Simulation summary

Crystal, Theory, Result
gas-phase abstraction pathway from SnCl₂ + CH₃ to SnCl + CH₃Cl, ωB97X-D3(BJ), length of the reacting Sn–Cl bond in the first reactant 2.35 Å; Mayer bond index for the Sn-Cl bond that reacts in the first reactant 1.01; Hirshfeld charge of Sn in the first reactant 0.49 e
the gas-phase abstraction SnCl4 + SiCl3 → SnCl3 + SiCl4, ωB97X-D3(BJ), length of the reacting Sn–Cl bond in the first reactant 2.28 Å; Mayer bond index for the Sn-Cl bond that reacts in the first reactant 1.04; Hirshfeld charge of Sn in the first reactant 0.56 e
ligand-exchange pathway from SnCl₂ + SiH₂Cl₂ to SnHCl + SiHCl₃ in the gas phase, ωB97X-D3(BJ), length of the reacting Sn–Cl bond in the first reactant 2.35 Å; Mayer bond index for the Sn-Cl bond that reacts in the first reactant 1.01; Hirshfeld charge of Sn in the first reactant 0.49 e; second reactant's reacting Si–H bond length 1.47 Å; Mayer bond order of the second reactant's reacting silicon–hydrogen bond 0.94; Hirshfeld (stockholder) charge of silicon in the second reactant 0.35 e